MoNi2Ga (P4/mmm); PBEsol; volume 12.2 Å³/atom
SbSeCl (C2/m), biaxial ε∥ = +1%, (100) plane; rVV10 (remark: without LO-TO splitting); top optical phonon 207 cm-1
TiIrCu4 (F-43m); WC; energy of formation -0.16 eV/atom
BaLa2SnO6 (R3); PBEsol; bulk modulus 101 GPa
In2Ga2As3Sb (P3m1), under uniaxial strain of +1.6% in the [1-100] direction; r2SCAN; mean transverse strain -0.396 %
ordered NbAs0.125P0.875 (Cmm2), ε_biax = +1.6% in the (010) plane, all other strains zero; PBEsol; calculated band gap 0.00 eV
Zr3N2 (R-3m); r2SCAN; volume 14.6 Å³/atom
ordered Mg0.5Hg0.5O (Pmmn); LDA; volume 11.7 Å³/atom
Ti2V4CN5 (P3m1), in the unit cell of Ti2W4CN5; PBEsol+DMFT; calculated band gap 0.00 eV
AgAuCuSbTe4 (P222); LDA (remark: doubtful: it includes the strain energy of another functional's geometry); energy of formation 0.06 eV/atom
Sr6STeSe4 (C2/m); PBEsol; volume 30.2 Å³/atom
Ag2Au2SnPbO4 (C2); LDA (remark: doubtful: it includes the strain energy of another functional's geometry); energy of mixing from AgAuPbO2 and AgAuSnO2 in the C2/c structure -4.164 meV/atom
Mg2AuNi (P4/mmm); WC; calculated band gap 0.00 eV
Si5C (P-6m2), under uniaxial strain of -3% in the [1-100] direction; PET-OMAD-S (machine-learned potential); lowest optical phonon at the zone centre (negative if imaginary) 60.37 cm⁻¹
CSi7 (Cm); PBEsol; density of states within about 0.2 eV of the Fermi level 0.069 states/eV per atom
VIr2Zn (P4/mmm), biaxial ε∥ = +2%, (001) plane; r2SCAN (remark: doubtful); energy relative to the unstrained cell 10.09 meV/atom
GeIn2Te4 (R3m); HSE06; calculated band gap 0.00 eV
Zr2As (I4/mmm), in the unit cell of Ti2As; PBEsol; lowest optical phonon at the zone centre (negative if imaginary) 122.1 cm⁻¹
Ta4WRe (P4/mmm); HSEsol; calculated band gap 0.00 eV
Sc2InAuO6 (P-1); PBEsol; transverse speed of sound in a polycrystal 3.146 km/s; elastic Debye temperature 462.8 K
wolframite-type InVO4 (P2/c), ε_biax = +1.5% in the (100) plane, all other strains zero; r²SCAN+SOC; energy relative to the unstrained cell 5.897 meV/atom; mean in-plane stress, positive in tension 5.554 GPa
BaAuGaGe2 (I-4m2); HSEsol; density of states within about 0.2 eV of the Fermi level 0.219 states/eV per atom
chalcopyrite MgGeP2, biaxial ε∥ = -2%, (100) plane; LDA; volume 21.1 Å³/atom
isoferroplatinum (FePt3), biaxial ε∥ = +1.6%, (001) plane; WC (remark: not the ground state); calculated band gap 0.00 eV